Simulation summary

Q: What does LDA give for Sr2SnBi2(010) surface (space group #36)?
A: The surface energy is 0.49 J/m².

Q: What does r²SCAN give for the (10-12) surface of BaAlGe (space group P-6m2)?
A: The surface energy is 0.80 J/m².